| crystal | space group | case | functional | remark | result |
|---|---|---|---|---|---|
| scandium palladium germanide Sc3Pd4Ge4 | Immm | - | r²SCAN | - | average Sc Bader charge 1.61 e; average Pd Bader charge -0.72 e; average Ge Bader charge -0.49 e |
| yttrium selenide Y2Se3 | C2/c | - | r2SCAN+rVV10 shifted to the HSE06 gap | - | calculated absorption edge offset above Eg 0.42 eV; direct-transition absorption onset at α = 10 × 10⁴ cm⁻¹ 3.03 eV; linear absorption coefficient (direct transitions, 589 nm) 0.00 per μm; ideal PCE at 0.5 μm absorber thickness (direct transitions only) 10.7 % |
| intermetallic V2Cr2Al | R-3m | - | r²SCAN | - | worst-axis resistivity scaling figure of merit ρ0 × λ 25.0 ×10⁻¹⁶ Ω m² |
| zinc platinum oxide ZnPt3O8 | R-3m | - | HSE06 | - | calculated spin-resolved band gap (one channel) 3.60 eV |
| Sr2Rh5InB2 | P4/mbm | - | r²SCAN | - | minimum Rh–B interatomic distance 2.20 Å; minimum Sr–B interatomic distance 2.88 Å; minimum Rh–In interatomic distance 2.89 Å |
| K2 O1 Se2 Ti1 | C2/m | - | r2SCAN+rVV10 | elastically unstable | second-order elastic constant C44 -2.4 GPa; second-order elastic constant C55 14.6 GPa; second-order elastic constant C66 4.9 GPa; second-order elastic constant C15 3.5 GPa; second-order elastic constant C25 0.1 GPa; second-order elastic constant C35 -4.6 GPa |
| intermetallic MgAgGa2 | P4/mmm | - | r²SCAN | - | hyperbolic bandwidth 0.00 eV; interband ε2 averaged over 800–2500 nm 24 |
| lanthanum germanide La3Ge2 | P4/mbm | - | r²SCAN | - | logarithmic derivative of the magnetic moment with respect to volume 0.75; bulk modulus 57.6 GPa |
| intermetallic Mg2HfRh4Ga | P4/mmm | - | r²SCAN | - | bulk modulus B 171 GPa |
| intermetallic Au4In2SnBi | Fmmm | - | r²SCAN | - | gold 5d occupation number per atom 9.6; barycentre of the filled part of the Au 5d band referenced to the Fermi energy -4.71 eV; indium 5s occupation number per atom 1.5; barycentre of the filled part of the In 5s band referenced to the Fermi energy -4.98 eV; indium 5p occupation number per atom 1.8; barycentre of the filled part of the In 5p band referenced to the Fermi energy -3.62 eV |
| tantalum niobium selenide TaNbSe3 | P21/m | - | r²SCAN | - | Ta 5d partial density of states at the Fermi level per eV per Ta atom 0.75; Nb 4d partial density of states at the Fermi level per eV per Nb atom 0.45; Se 4p partial density of states at the Fermi level per eV per Se atom 0.11 |
| lead mercury fluoride PbHg2F8 | I-42m | - | r²SCAN | - | minimum Pb–F interatomic distance 2.09 Å; minimum Hg–F interatomic distance 2.23 Å |
| lithium scandium tin oxide LiSc2SnO | P4/mmm | - | r²SCAN | - | imaginary dielectric function ε2 (interband only) at 0.5 eV 17; imaginary dielectric function ε2 (interband only) at 0.75 eV 15; imaginary dielectric function ε2 (interband only) at 1 eV 11; imaginary dielectric function ε2 (interband only) at 1.25 eV 9.3; imaginary dielectric function ε2 (interband only) at 1.5 eV 9.8; imaginary dielectric function ε2 (interband only) at 2 eV 12 |
| C15H11ClN4 | P-1 | - | r2SCAN+rVV10 | - | E_form 0.03 eV atom⁻¹ |
| Gd6MnSi2S14 | P3 | - | HSE06 | - | calculated VBM–CBM gap 2.50 eV |
| intermetallic Sr2RhPdSn4 | Amm2 | - | r²SCAN | - | average QTAIM atomic volume of Sr 20.0 Å3; average QTAIM atomic volume of Rh 23.5 Å3; average QTAIM atomic volume of Pd 23.3 Å3; average QTAIM atomic volume of Sn 28.2 Å3 |
| scandium gold aluminum carbide Sc4AuAlC2 | P-6m2 | - | r²SCAN | - | barycentre of the filled part of the C 2p band referenced to the Fermi energy -2.14 eV |
| gold aluminum germanide Au6AlGe2 | C2/m | - | r²SCAN | - | R at λ = 450 nm 66 %; R at λ = 550 nm 69 %; R at λ = 633 nm 70 %; R at λ = 650 nm 70 % |
| S1 Sb4 Sc5 | I4/mmm | 121Sb nuclear gamma resonance (NGR) spectrum | r²SCAN | - | ⟨δ⟩ relative to InSb 1.32 mm/s |
| C2H8Cl2N4O2Zn | P-1 | - | r2SCAN with spin–orbit coupling | - | spin-splitting energy ΔE (VB) 0.00 meV; linear spin-splitting coefficient for holes 0.00 eV Å; magnitude of the conduction-band spin splitting 0.00 meV; conduction-band spin-splitting coefficient α 0.00 eV Å |
| LiTi2Br8 | C2/m | - | r2SCAN+U+rVV10 | - | average volume per atom 31.8 A^3/atom |
| bismuth indium selenide Bi2In2Se5 | P-3m1 | - | r2SCAN+rVV10 | - | real part ε1 of the complex permittivity for 633 nm light 15; imaginary part of the dielectric function at 633 nm 20 |
| intermetallic Ti3Pd3Au2 | P4/mmm | - | r²SCAN | - | Ti 3d partial density of states at the Fermi level per eV per Ti atom 1.26; Pd 4d partial density of states at the Fermi level per eV per Pd atom 0.20; Au 5d partial density of states at the Fermi level per eV per Au atom 0.085 |
| Mn3Sb(PO4)4 | Pm | - | r2SCAN+U | - | conduction-band density-of-states effective mass 1.6 m0; 300 K effective density of conduction-band states NC 4.9e+19 cm⁻³; gap to the next-higher conduction band in the same spin channel 0.06 eV; valence-band hole effective mass 21 m0; density-of-states mass md* for holes 12 m0; valence-band effective DOS at room temperature 1.1e+21 cm⁻³ |
| intermetallic Ir2Cu2Zn3 | P-1 | - | r²SCAN | - | copper electric field gradient (Vzz) 1.49 ×10²¹ V/m²; Cu quadrupolar asymmetry parameter ηQ 0.50; Cu NQCC (absolute value) 7.92 MHz; highest nuclear quadrupole resonance frequency of copper 4.12 MHz |
| cubic CsK2Sb | - | - | r2SCAN+rVV10 | - | antimony 5p occupation number per atom 4.8; occupied Sb 5p band center relative to the valence band maximum -0.41 eV |
| Y3Au2In9 | Immm | - | r²SCAN | - | plasma energy ħω_p 3.52 eV; root-mean-square Fermi velocity 6.10 ×10⁵ m/s; resistivity–mean free path product (ρλ) 26.1 ×10⁻¹⁶ Ω m²; smallest intraband plasma frequency 2.64 eV; maximum plasma frequency 3.96 eV; resistivity–mean free path product along the best axis 21.2 ×10⁻¹⁶ Ω m² |
| LaZn2Ge | P4/mmm | - | r²SCAN | - | D(EF) 0.39 per eV per atom |
| Ag1 La3 Se7 Si1 | P63 | - | r2SCAN shifted to the HSE06 gap | - | refractive index n (λ → ∞) 2.70; electronic dielectric constant 7.30; 589 nm refractive index 2.94; static electronic birefringence 0.043; Δn(589 nm) 0.062; direct-transition absorption onset at α = 1 × 10⁴ cm⁻¹ 2.90 eV |
| intermetallic Y2Pt5Ga | I4mm | - | r²SCAN | - | worst-axis resistivity scaling figure of merit ρ0 × λ 25.4 ×10⁻¹⁶ Ω m² |
| C1 Ge6 Nb10 | P-31m | - | r²SCAN | - | average volume per atom 15.9 A^3/atom |
| C14H11O4Rb | C2/c | - | r2SCAN+rVV10 | - | rubidium 4p occupation number per atom 6.0; occupied Rb 4p band center relative to the valence band maximum -8.67 eV; hydrogen 1s occupation number per atom 0.7; occupied H 1s band center relative to the valence band maximum -5.39 eV; carbon 2p occupation number per atom 2.7; occupied C 2p band center relative to the valence band maximum -4.23 eV |